{"compound": "CaSn2S3", "space_group": "I4/mmm", "method": "LDA", "calculated smallest direct gap [eV]": 0.231}
{"compound": "ScVPd14", "space_group": "P4/mmm", "system": "neutral Pd vacancy (Vac_{Pd}) (site 1 of 5), 32-atom host supercell", "method": "r2SCAN", "mean outward shift of the defect site's first shell of neighbours [Å]": -0.027, "largest shift of a host atom [Å]": 0.036}
{"compound": "NaCdSbS3", "space_group": "C2/c", "system": "neutral S vacancy (V_{S}) (4-fold site), 24-atom host supercell", "method": "r2SCAN", "largest shift of a host atom [Å]": 0.659}
{"compound": "PbCd5S6", "space_group": "Pm", "system": "substitutional P impurity at the S site (P_{S}) (site 1 of 6), 1-in-12 replacement", "method": "r2SCAN", "remark": "doubtful", "net spin moment of the cell [μB]": 0.996}
{"compound": "Ca2Cu4AlGe3", "space_group": "C222", "system": "substitutional Fe impurity at the Cu site (Fe_{Cu}) (site 2 of 3), 1-in-12 replacement", "method": "HSE06", "remark": "doubtful", "net spin moment of the cell [μB]": 3.217}
{"compound": "CaInF6(001)", "space_group": "Fm-3m", "system": "12.9 Å slab", "method": "HSE06", "density of states within about 0.2 eV of the Fermi level [states/eV per atom]": 1.438}
{"compound": "Ba3Au", "space_group": "Cmcm", "method": "r2SCAN", "volume [Å³/atom]": 49.1}
{"compound": "Ba2ScTaO6", "space_group": "P4/mmm", "method": "r2SCAN", "volume [Å³/atom]": 14.0}